- In3 Zr5, film, in (110) orientation,, about 8 Å thick ({101} on the underlying tetragonal axes), with Sn for the outermost In: HSE12 vacuum work function 4.08 eV